Simulation summary

PET-OMAD-S (machine-learned potential) gives AuGeAs in P3m1 (remark: without LO-TO splitting) a highest Γ-point phonon frequency of 146 1/cm. optB86b-vdW gives orthorhombic TaTi₃C₂Si₂ in Pmm2, no. 25 a DOS near EF (about ±0.2 eV) of 0.594 states/eV per atom. LDA (VWN) gives monoclinic Zn₂HfTiN₄ in P2/m, no. 10 an electron band mass of 0.68 m_0. DFT-r2SCAN predicts that cubic Tl₂NaIrF₆ in Fm3̄m, no. 225 (on the lattice of K2NaIrF6) has a calculated minimum direct energy gap of 2.391 eV.